Simulation summary

When Ga2OTeI2 (Pmm2) is calculated with rev-vdW-DF2, the atomic volume is 25.4 Å³ per atom.